Computed values

crystal, space group, theory, ΔHf [eV per atom]
CaCu2AgZn2, P-3m1, PBEsol, -0.1